DFT results

Measurements on AlP (F-43m) at ambient pressure find a static permittivity of 9.83. According to DFT-PBEsol, 2H-aluminum phosphide (at a pressure of 3 GPa) has an ε(0) of 10.5.